With r²SCAN, we obtain for the (11-1) surface plane of RhInO4 (P2_1/c) (slab: large) a *OOH adsorption energy ΔE from r2SCAN of 4.20 eV.